- InN in F-43m, neutral In vacancy, 32-atom cell: PBE+D3(BJ) M_tot per cell 3.074 μB, max. atomic spin moment m_s 0.592 μB
- YBi3O4Cl4, sheet: HSE06@PBE (remark: doubtful) conduction band minimum below the vacuum level 3.66 eV
- Ca3SSe2 in P-6m2, (11-20) surface, 10.2 Å film: GGA-PBE average nearest-neighbor distance 2.819 Å, slab thickness between the outermost nuclei 8.289 Å, closest atom–atom distance 2.700 Å
- Ni (nickel): r²SCAN net spin moment 0.75 μB/atom; vs observed: saturation moment per atom = 0.6 μB (bulk)
- ZrSiSe (zirconium silicon selenide) in P4/nmm, (100) facet, 7.2 Å film: r²SCAN average nearest-neighbor distance 2.613 Å, slab thickness between the outermost nuclei 6.008 Å, closest atom–atom distance 2.448 Å
- Cd12Se9TeS2 in Cm: Stillinger-Weber (force field) average volume per atom 27.7 Å3/atom
- Li1 O2 Rh1 in I41/amd: GGA-PBE lattice parameter a 6.057 Å, c 8.569 Å
- K1 Li1 Te1 in P4/nmm, Pb_Li, under +1.5% of biaxial strain in the (001) plane, 1 in 8: GGA-PBEsol (remark: doubtful: the moment doesn't fit the electron count, so bands are partly filled on this k-mesh) theoretical largest energy gap near the Fermi level 1.278 eV, theoretical energy separation between the highest filled and lowest empty states 0.000 eV
- Mo1 S6 Se2 W3 in P3m1, Li_i^{0}, 36-atom cell, from the pure elements: GGA-PBE (remark: doubtful: it includes the strain energy of another functional's geometry) E_f -0.18 eV
- S4 V1 Zr1 in P-6m2, P_S (next to 3 Zr), under +1% of biaxial strain in the (0001) plane, 1 in 16: LDA mean density of states in a window of roughly ±0.4 eV centred on E_F 0.553 states/eV per atom, spin polarization near the Fermi level -12.58 %, M_tot per cell 2.205 μB, max. atomic spin moment m_s 0.572 μB
- ZnSnP2 in P-4m2, Si substituting for P, 1 in 16: GGA-PBE theoretical largest energy gap near the Fermi level 0.226 eV, theoretical energy separation between the highest filled and lowest empty states 0.000 eV; vs observed: undoped ZnSnP2 (I-42d): band gap = 1.66 eV (298 K, direct)
- Ag2 Y1(100) slab in I4/mmm, 7.3 Å film: PW91 mean density of states in a window of roughly ±0.2 eV centred on E_F 0.673 states/eV per atom